Computed values

When Ba6 Ga1 Zn2 (I4/mmm) is calculated with r²SCAN+rVV10, the ⟨γ⟩_Wulff is 0.45 J/m2, the Wulff area ratio A_{hkl}/A_total for the dominant form is 34 %, the equilibrium morphology flatness is 1.54, the elongation of the Wulff polyhedron is 1, the equilibrium crystal shape (ECS) sphericity Ψ is 0.90 and the 5 nm particle formation energy is -0.048 eV atom⁻¹. We ran r2SCAN on Mg1 Tc2 Zr3 (Fd-3m) and found that its ⟨γ⟩_Wulff is 1.71 J/m2, its equilibrium morphology flatness is 1, its elongation of the Wulff polyhedron is 1, its equilibrium crystal shape (ECS) sphericity Ψ is 0.97 and its 5 nm particle formation energy is 0.168 eV atom⁻¹.